DFT results

Compound; Symmetry; System; Method; Remark; Result
initially bare Al(110), after adsorbing 2.2 O per nm²; -; reaction H2O(g) → O(surface) + H2(g), 0.90 nm² cell; rev-vdW-DF2//r2SCAN+rVV10; r2SCAN+rVV10 missed its lab check; mean ΔE_rxn from zero up to this coverage -1.75 eV
splitting of surface-bound BOC(CH3)(CHC(CH3)(O)) into surface-bound acac and one B adatom on the (10-15) face of Ru; -; acac: acetylacetonate; RPBE//rev-vdW-DF2; not checked against measurements; ΔE of reaction with adsorbates at infinite separation -0.05 eV
C; Fd-3m; in uniaxial strain normal to (100), lateral lattice held; DFT-r2SCAN; past the first instability in r2SCAN; "deformation energy ΔE at 33% strain in tension 1569.1 meV per atom; deformation energy ΔE at 36% strain in tension 1812.7 meV per atom; deformation energy ΔE at 39% strain in tension 2060.6 meV per atom; deformation energy ΔE at 42% strain in tension 2307.4 meV per atom; deformation energy ΔE at 45% strain in tension 2549.0 meV per atom"
t-phase (P42/nmc) Hf0.5Zr0.5O2 with Al and Ga dopants on 6.25% and 6.25% of the cation sites and compensating vacancies on 3.12% of the O sublattice; -; 0 GPa, Hf14Zr14Al2Ga2O62 quasirandom supercell, single configuration; r2SCAN+rVV10; the tetragonal cell is distorted, and is tetragonal only on average; "CN_eff(Al) 4.5; average bond length of Al 1.842 Å; CN_eff(Hf) 6.4; average bond length of Hf 2.121 Å; CN_eff(Zr) 6.6; average bond length of Zr 2.146 Å"
insertion reaction SnCl4 + SiCl2 → Sn(SiCl3)Cl3 in the gas phase; -; -; transition-state theory with Eckart tunneling on ωB97M-V//ωB97X-D3(BJ); "this method missed its lab check on rates; overstated, as the saddle lies below the reactants; may be far slower at low pressure"; "log10(k_∞/k_coll) at 100 °C -5.6; log10(k_∞/k_coll) at 200 °C -5.5; log10(k_∞/k_coll) at 300 °C -5.5; log10(k_∞/k_coll) at 400 °C -5.5"
initially clean monoclinic HfO2(-111) with 1.5 HCl per nm² adsorbed; -; simulation cell with a 1.31 nm² cross-section parallel to the surface; rev-vdW-DF2//r2SCAN+rVV10; -; shift of the vacuum level from the unmodified surface, relative to the potential deep in the slab 0.06 eV
gaseous TiCl2I⁻; -; triplet, anion of: dichloroiodotitanium; PBE0-D3(BJ)//ωB97X-D3(BJ); the singlet is spin-contaminated, so the true gap is probably about twice this; relative electronic energy of the singlet (triplet = 0) 0.32 eV
clean (110) surface of tungsten; -; "reaction Hf(NO3)4 → HfN4O12* (with its ring open) at a full inhibitor layer of aniline (bound by aniline → C6H6N* + ½ H2; 2.0 per nm²), less one molecule per cell,, 10 Pa gas pressure, 1.48 nm² cell"; transition-state theory on rev-vdW-DF2//r2SCAN+rVV10; "not checked against measurements; an upper limit; with estimated vibrations"; log10 γ (γ = reaction probability per collision) at 250 °C 0.0
Si3N4 on the polar planes of GaN; -; "Si atom (bonded to 4 N at 1.72 to 1.84 Å; 1.3 Å into the amorphous Si3N4 from the interface at the N face (000-1) of GaN) in a stack"; r2SCAN ΔSCF on HSE06 geometries; "atoms' shifts narrowly missed their lab check; one small model of the interface; the frozen core made Si's shifts 12% too large in test molecules"; Si 2p core-level shift with respect to the mean binding energy in the a-Si3N4 interior 0.23 eV
O-vacancy defect in an a-Ga-Zn-O film composition of Ga:Zn = 5:1 (atomic); -; model 3 (174 atoms/cell); DD-PBE0; "a learned potential made the glass; not checked against measurements; corrected for the glass's own relaxation"; (+2/0) charge transition level below the conduction band minimum, between the most stable site of each charge state 0.78 eV
Au on Mo's site in free-standing monolayer 2H-MoSe2; -; -; DFT-HSE06; "may be a broken-symmetry spin state; such sites, shapes and spins missed their lab check"; μ_spin, net, at charge -2 1 Bohr magnetons
GeSi3; P-4m2, tetragonal; Li replacing Si, at the 2g position of the ordered alloy, a site surrounded by 2 Si and 2 Ge atoms at 2.38 Å on average; DFT-HSE06; "a charge may not be stable; this method missed its lab check on levels"; "0–0 transition energy for hole capture starting from charge state -1 0.61 eV; reorganization energy for hole capture by the q = -1 defect 0.20 eV; mean phonon energy of the q → q + 1 hole-capture transition with q = -1 30 meV; lower bound on the Huang–Rhys factor S for hole capture in charge state -1 6.7; classical hole capture barrier from the configuration coordinate diagram (initial charge -1) 0.20 eV; emission peak energy for radiative hole capture in charge state -1 0.41 eV"
HNC + O channel of gas-phase HNCO dissociation; -; parent molecule: isocyanic acid; PBE0-D3(BJ)//ωB97X-D3(BJ); not checked against measurements; bond strength (BDE, 0 K) 6.00 eV
SrRuO3/t-BaTiO3 (P4mm)/SrRuO3 (001) junction with RuO2-terminated electrodes at zero bias (short circuit); -; 17 cation planes thick, ending in BaO, cubic perovskite SrRuO3 strained to fit the film, abrupt single-domain model, with La in place of all the outermost cations at its top interface, polarized away from the top interface, reached by spontaneous reversal from the opposite polarity; LDA on r2SCAN+rVV10 geometries; "not checked against measurements; sensitive to spin; a band edge is near the Fermi level in r2SCAN+rVV10, so carriers may spill into the film"; out-of-plane electric field E_z inside the film (negative if antiparallel to P) -0.7 MV/cm
amorphous In-Ga-Zn oxide (In:Ga:Zn = 2:1:1); -; "Ga atom (bonded to 5 O; 3.95 Å from the defect) at an O vacancy holding two H (charge +2; as one H on metal and a hydroxyl; the missing O was bonded to 3 In and 1 Zn; nearest metals Zn at 1.8 Å, In at 2.1 Å, In at 2.4 Å, In at 2.4 Å and Ga at 3.8 Å)"; HSE06 on r2SCAN geometries; "such values missed their lab check; a learned potential made the glass"; gallium-71 quadrupolar coupling C_Q 19.3 MHz
the reaction CHCH(C)O* → CHCHO* + C* on Ir(211); -; -; optB88-vdW//rev-vdW-DF2; the same calculation in rev-vdW-DF2 missed its lab check; E_a from the adsorbed reactant 0.52 eV
Rh(CH3NC(CH3)NCH2)* → Rh* + CH3NC(CH3)NCH2* on Rh(111); -; -; RPBE//rev-vdW-DF2; this method puts whole depositions too far uphill; ΔE of reaction with adsorbates at infinite separation -0.20 eV
interstitial H in amorphous Ga-Zn oxide (Ga:Zn = 1:2); -; 156-atom sample no. 4, Fermi level at the conduction band minimum, against ½H2; HSE06 (relaxed in HSE06); "a learned potential made the glass; not checked against measurements"; "formation energy at the most stable site in charge state +1 -0.72 eV; energy of formation at the most favourable site (charge -1, only the hydride included at -1) 0.23 eV; minimum formation energy across sites in the -1 charge state (O–H configuration with two electrons trapped nearby) 0.28 eV"
gaseous SnH3Br; -; name: bromotrihydridotin; ωB97X-D3(BJ); -; "stockholder (Hirshfeld) charge on Sn 0.41 e; Hirshfeld charge on each H atom -0.07 e; stockholder (Hirshfeld) charge on Br -0.20 e"
amorphous Si3N4 with 4.3×10¹⁴ cm⁻² NH2 and 4.3×10¹⁴ cm⁻² NH; -; "reaction N-H* + HfCp(NMe2)3 → N-Hf(C5H5)(NMe2)2* + HNMe2 (HfCp(NMe2)3 = (cyclopentadienyl)tris(dimethylamido)hafnium) at a full inhibitor layer of 2,2,6,6-tetramethyl-3,5-heptanedione (enol) (bound by Hthd + NH2* → C11H19O2* + NH3; 1.7 per nm²), less one molecule per cell,, 10 Pa gas pressure, 1.16 nm² cell"; transition-state theory on optB88-vdW//r2SCAN+rVV10; "not checked against measurements; its edge-sharing tetrahedra may be unusually reactive; one patch of a glass that a learned potential made; the reference layer relaxed to a lower form; the slab has a lower form; with estimated vibrations"; "log10(r_net / s⁻¹) per site at 150 °C, competing reactions neglected -2.8; log10(r_net / s⁻¹) per site at 250 °C, competing reactions neglected -3.2; log10(r_net / s⁻¹) per site at 350 °C, competing reactions neglected -3.4"
dipolar dissociation (DD) channel e⁻ + BH(NH2) → [NH2]⁻ + [BH]⁺ + e⁻ (gas phase); -; -; PBE0-D3(BJ)//ωB97X-D3(BJ); not checked against measurements; thermochemical onset at 0 K 14.32 eV
CuF + F channel of gas-phase CuF2 dissociation; -; -; CCSD(T)//ωB97X-D3(BJ); not checked against measurements; bond strength (BDE, 0 K) 3.79 eV
Ge_Sn point defect in suspended monolayer 1T-SnS2; -; -; r2SCAN+rVV10 + spin-orbit coupling; such values missed their lab check; "double acceptor level (-/2-) above E_v 2.76 eV; double acceptor level (-/2-) below E_c -0.81 eV; defect level ε(-1/-2) with respect to the vacuum level -4.35 eV; transition level (2+/0) above E_v -0.12 eV; transition level (2+/0) below E_c 2.08 eV; defect level ε(+2/0) with respect to the vacuum level -7.23 eV"
Ge–Si bond cleavage in GeHF2-SiH3 (a cluster model of SiGe) by HF2⁻ in aqueous solution; -; 3 additional explicit water molecules, 1 M etchant, associative mechanism; r2SCAN-D4/SMD//B3LYP-D4; "this method missed its lab check; the change with temperature is unreliable; B3LYP-D4 and ωB97M-V disagree, so the saddle may be misplaced; ωB97M-V's barriers for Ge and SiGe are far above those from measured etch rates"; log10 k (Eyring, per bond, k in s⁻¹, 80 °C, 1 M etchant) -7.9
wurtzite aluminium nitride; -; O–H defect pair (O_N–H_i), charge +1, spin 1/2, about Cs symmetry, nucleus: N with 4 Al at 1.87 to 1.90 Å, 2.33 Å from the atom with the most spin, mean of 2 alike; DFT-HSE06; this charge is never the stable one; "¹⁴N Fermi contact hyperfine constant 8.57 MHz; axial part b of the ¹⁴N hyperfine interaction (A∥ = a_iso + 2b) 3.43 MHz; e²Qq/h (¹⁴N) 0.21 MHz; asymmetry of the EFG tensor 0.17; integrated spin magnetization in the atom's Voronoi volume 0.061 electrons; s-projected spin magnetization within the atom's PAW sphere 0.004 electrons"
antimony-doped Si3Ge (P-4m2) with [Sb_Ge] = 1.5×10²¹ cm⁻³ (12.5% of that sublattice); -; ordered alloy, neutral dopants in a periodic supercell, undoped r2SCAN lattice parameters, without SOC; DFT-r2SCAN; not checked against measurements; "Fermi velocity relative to that of the undoped band, corrected for supercell zone folding 1.01; unfolded spectral weight at the Fermi level 98 %; site-projected band weight on Sb (Fermi surface) 9.2 %; site-projected band weight at the Fermi surface (replaced atom, before doping) 4.4 %"
gas-phase reaction Rh(MeCp)(chd) → Rh(cyclo[CH2CHCHCHCHCH]) + cyclo[C(CH3)CHCH2CHCH]; -; chd: 1,3-cyclohexadiene; r2SCAN+rVV10//PBE0-D3(BJ); "not checked against measurements; a ground state's spin is unsure"; ΔH_r(T = 298 K) 365.9 kJ/mol
gaseous TiCl4(CO); -; name: carbonyltetrachlorotitanium; ωB97X-D3(BJ); -; "stockholder (Hirshfeld) charge on Ti 0.39 e; lowest Cl Hirshfeld atomic charge -0.12 e; most positive stockholder (Hirshfeld) charge of any Cl atom -0.11 e; Hirshfeld charge of the carbonyl ligand 0.10 e"
α-cristobalite-type SiO2(101) with 4.9 CH3/nm² attached to surface silicon atoms; -; "surface C atom (bonded to 3 H, and to F of the adsorbate; 1.1 Å above the adsorbate-free surface's top heavy atom) beside reacted ClF3 (split into ClF (with no bond to the surface), CH3F (with CH3 from the slab, with no bond to the surface) and F (on Si)), adsorption density 0.61 nm⁻²"; PBEsol ΔSCF on r2SCAN+rVV10 geometries; "its lab check passed, but had no case like this; other products may be lower"; C 1s XPS binding energy referred to the vacuum level of the surface before adsorption and calibrated to a single measured peak 291.92 eV
Se-doped Janus 2H-MoSSe monolayer, Se on the S sublattice, free-standing; -; -; r2SCAN+rVV10; -; ground-state charge for electron chemical potential at midgap 0.00 e
an extra N atom in amorphous Ta36Si14N50; -; mean over cells, without zero-point energy; RPBE on rescaled r2SCAN geometries; "not checked against measurements; a saddle's energy may be too low, if the glass itself settled; a cell of the glass isn't fully settled; exchange with the host's own atoms wasn't searched, and may be easier; for H in metallic glasses such barriers are mostly above the measured ones; a learned potential made the glass"; activation energy for permeation per atom relative to N2 gas 1.47 eV
elementary step CH3CH(CH)NC(CH3)O* + O* → CH3CH(C)NC(CH3)O* + OH* on Co(0001); -; -; r2SCAN+rVV10//rev-vdW-DF2; not checked against measurements; ΔE of reaction with adsorbates at infinite separation 0.20 eV